{"compound": "potassium tetrafluorocobaltate(II)", "space_group": "C2/m, No. 12", "method": "r²SCAN+U", "largest magnetic moment from the spin density integrated over an atomic sphere [μ_B]": 2.62}
{"compound": "westerveldite (iron monoarsenide)", "method": "r2SCAN", "largest magnetic moment from the spin density integrated over an atomic sphere [μ_B]": 2.03, "energy change from the most favourable altermagnetic order to the most favourable competing order [meV per magnetic atom]": -52, "expt.": "ordered moment 0.51 μB (MnP type, for Fe, double-helix order)"}
{"compound": "Mg5MnAu6", "space_group": "Immm, No. 71", "method": "r2SCAN", "largest magnetic moment from the spin density integrated over an atomic sphere [μ_B]": 4.24}
{"compound": "FeCu2Al3", "space_group": "Cmmm, No. 65", "method": "r2SCAN", "largest magnetic moment from the spin density integrated over an atomic sphere [μ_B]": 1.53}